r²SCAN+rVV10 predicts that the band of the O-H stretch of hydrogen-bonded OH bonded to Hf and Si (one mode per cell) at the reacting site before the step O-HfI3* + H2S → O-HfI2(SH)* + HI (earlier: HfI4 binds at O-H and loses I as HI) on SiO2(101) (α-cristobalite, 4.9 single silanols/nm²) (cell area 1.6 nm²) has an average length of the bonds undergoing the stretching vibration of 0.980 Å, a bond-projected interatomic force constant in Cartesian coordinates of 41.9 eV/Å² and a H-bond contact distance between H and O of 2.10 Å.